First-principles data

HSE06 hybrid DFT run on Sc2O3 in R-3c, #167 finished: total magnetic moment per atom = 0.0 Bohr magnetons per atom
r2SCAN+rVV10 run on HgAl2Se2 in P-6m2, #187 finished: total magnetic moment per atom = 0.0 Bohr magnetons per atom
HSE06 hybrid DFT run on BeSiB2As4 in I-4, #82 finished: total magnetic moment per atom = 0.0 Bohr magnetons per atom
r2SCAN+rVV10 run on BiMo2O7(O3) in P21/m, #11 (remark: the magnetic order is undecided) finished: total magnetic moment per atom = 0.1 Bohr magnetons per atom
r2SCAN meta-GGA run on Ca5Ag2N4 in P4/ncc, #130 finished: total magnetic moment per atom = 0.0 Bohr magnetons per atom
r2SCAN+D3 run on ZrSb3 in P21/m, #11 finished: total magnetic moment per atom = 0.0 Bohr magnetons per atom
r2SCAN+rVV10 run on TlZr2AsSe2 in P-6m2, #187 finished: total magnetic moment per atom = 0.0 Bohr magnetons per atom
r2SCAN meta-GGA run on Sc2Al2S2F7 in I4/mmm, #139 finished: total magnetic moment per atom = 0.0 Bohr magnetons per atom
r2SCAN meta-GGA run on NaSr2YRu4Si4 in P4/mmm finished: total magnetic moment per atom = 0.0 Bohr magnetons per atom
HSE06 hybrid DFT run on Cs2GeSe3 in C2/m, #12 finished: total magnetic moment per atom = 0.0 Bohr magnetons per atom
r2SCAN+rVV10 run on Nb2PdSe6 in C2/m, #12 finished: total magnetic moment per atom = 0.0 Bohr magnetons per atom
r2SCAN meta-GGA run on WSi2O7 in P4212, #90 finished: total magnetic moment per atom = 0.0 Bohr magnetons per atom
r2SCAN meta-GGA run on Ca3Y7Ge6 in P312, #149 finished: total magnetic moment per atom = 0.1 Bohr magnetons per atom
r2SCAN meta-GGA run on Hf2Ta6B6C5 in P-6m2, #187 finished: total magnetic moment per atom = 0.0 Bohr magnetons per atom
r2SCAN meta-GGA run on Fe3Pd2Au in C2/m, #12 finished: total magnetic moment per atom = 1.6 Bohr magnetons per atom
r2SCAN+U+rVV10 run on KMo4O8 in I4/m, #87 finished: total magnetic moment per atom = 0.7 Bohr magnetons per atom
r2SCAN meta-GGA run on Ag3Au2Zn2 in R-3m finished: total magnetic moment per atom = 0.0 Bohr magnetons per atom
r2SCAN+rVV10 run on BeB12N2 in R-3m finished: total magnetic moment per atom = 0.0 Bohr magnetons per atom
r2SCAN+rVV10 run on CuInZrS3 in Cmcm, #63 finished: total magnetic moment per atom = 0.0 Bohr magnetons per atom
r2SCAN meta-GGA run on Zr7WB16 in P6/mmm, #191 finished: total magnetic moment per atom = 0.0 Bohr magnetons per atom
r2SCANh run on TlAg31O16N16S8 in P1, #1 finished: total magnetic moment per atom = 0.0 Bohr magnetons per atom
r2SCAN meta-GGA run on DyIn3O6 in Ibca, #73 (remark: 4f moments left out) finished: total magnetic moment per atom = 0.0 Bohr magnetons per atom
HSEsol run on Mg6Cd6Sn12P23I in P1 finished: total magnetic moment per atom = 0.0 Bohr magnetons per atom
r2SCAN meta-GGA run on Hf12InPbGe4C6 in P-6, #174 finished: total magnetic moment per atom = 0.0 Bohr magnetons per atom
r2SCAN meta-GGA run on Na14LiCuSi16O16N16 in P1, #1 finished: total magnetic moment per atom = 0.0 Bohr magnetons per atom
r2SCAN+rVV10 run on Th3TeO8 in Cm finished: total magnetic moment per atom = 0.0 Bohr magnetons per atom
r2SCAN+U run on Ca2FeCrO5 in Pmc21 finished: total magnetic moment per atom = 0.0 Bohr magnetons per atom
r2SCAN+rVV10 run on InSb2Se in P-1, #2 finished: total magnetic moment per atom = 0.0 Bohr magnetons per atom
r2SCAN meta-GGA run on TeO3 in Cmcm, #63 finished: total magnetic moment per atom = 0.0 Bohr magnetons per atom
r2SCAN meta-GGA run on Ti3Tc2Ru in Cmmm, #65 finished: total magnetic moment per atom = 0.0 Bohr magnetons per atom
r2SCAN meta-GGA run on CaHfN2 in Fd-3m, #227 finished: total magnetic moment per atom = 0.0 Bohr magnetons per atom
r2SCAN meta-GGA run on Co4Ni16OsPt19 in I-4, #82 finished: total magnetic moment per atom = 0.8 Bohr magnetons per atom